Calculated properties

reaction HI* → H* + I* on Ru(0001) precovered with 1.3 dmbd per nm², 1.59 nm² cell, dmbd: 2,3-dimethylbutadiene by rev-vdW-DF2 (remark: this method missed its lab check on clean surfaces' barriers; the clean surface's value is doubtful; the clean surface's cell may differ in width) => energy of the transition state less that on the clean surface, both relative to the gas 0.21 eV
the reaction Rh(acac)(cod)* + O* → Rh(cyclo[CH2CH2CHCHCH2CHCHCH])(acac)* + OH* on Rh(111) precovered with 7.6 O per nm², 1.57 nm² cell, acac: acetylacetonate, cod: 1,5-cyclooctadiene by optB88-vdW//rev-vdW-DF2 (remark: the same calculation in rev-vdW-DF2 missed its lab check on clean surfaces' barriers; the layer has a lower arrangement that the search missed; the layer rearranges into a higher form than its reference, and a lower one may exist; the search may have missed a lower arrangement of the layer; the clean surface's cell may differ in width; it binds differently on the clean surface) => energy of the transition state less that on the clean surface, both relative to the gas 1.73 eV
reaction Si2H6* → 2 SiH3* on Si-terminated Mo3Si(110) precovered with 8.9 Si per nm², 1.35 nm² cell by RPBE//rev-vdW-DF2 (remark: it binds differently on the clean surface; the clean surface's value is doubtful) => energy of the transition state less that on the clean surface, both relative to the gas 1.78 eV
transfer of one hydrogen atom from HCHO* to the surface, leaving HCO*, on Mo(110) initially covered with 2.3 Cp rings/nm², 1.75 nm² cell by optB88-vdW//rev-vdW-DF2 (remark: the same calculation in rev-vdW-DF2 missed its lab check on clean surfaces' barriers; the clean surface's cell may differ in width) => energy of the transition state less that on the clean surface, both relative to the gas -0.03 eV